According to r²SCAN, TaRu (P2/m, No. 10) has a net spin moment of 0.00 μB per atom.
According to r²SCAN, NaInGe (P4/nmm, No. 129) has a bulk modulus K of 33 GPa.
According to r²SCAN, Ti<sub>5</sub>Co<sub>5</sub>Sn<sub>2</sub>C<sub>3</sub> (I4/mmm, No. 139) has a computed E<sub>g</sub> of 0.00 eV.
At the PBEsol level, TiCoPd<sub>2</sub> (P4mm, No. 99) shows a formation energy of -0.53 eV per atom.
At the HSE06 level, CuMg<sub>4</sub>V<sub>2</sub>O<sub>10</sub> (P1, No. 1) shows a formation energy of -2.40 eV per atom.
According to r²SCAN, the (101) surface of Mn<sub>22</sub>GaB<sub>6</sub> (Imm2, No. 44) has an E<sub>surf</sub> of 2.13 J/m2.
At the r²SCAN+rVV10 level, MnRh3Sb4 (P-31m) shows a cell volume per atom of 19.4 A^3/atom.
At the G0W0 from HSE06 with spin-orbit coupling level, Pb<sub>6</sub>Se<sub>5</sub> (C2/m, No. 12) shows an E<sub>inv</sub> (G0W0, negative for inverted bands) of -0.42 eV, a G₀W₀ margin of the topological class of 0.00 eV and a persistent inversion energy in the single-shot GW approximation of 0.00 eV.
At the r²SCAN+rVV10 level, KAl<sub>2</sub>IrO<sub>6</sub> (P312, No. 149) shows a cell volume per atom of 13.9 A^3/atom.
According to r²SCAN+rVV10, 1T-CoSe<sub>2</sub> has a theoretical density of 6.77 g/cc, an energy relative to competing phases of 55 meV/atom, a cohesion energy of 3.77 eV per atom and an electronic DOS g(E<sub>F</sub>) of 0.55 per eV per atom. In the lab, CoSe2 (Pa-3) shows a density of 7.1618 g/cm³ (300 K).
According to r²SCAN+rVV10, In<sub>2</sub>SnO<sub>5</sub> (P2<sub>1</sub>/m, No. 11) has a net spin moment of 0.00 μB per atom.
At the r²SCAN+U level, Ni<sub>3</sub>ZrO<sub>5</sub> (Pc, No. 7) shows a theoretical density of 6.12 g/cc and an energy relative to competing phases of 42 meV/atom.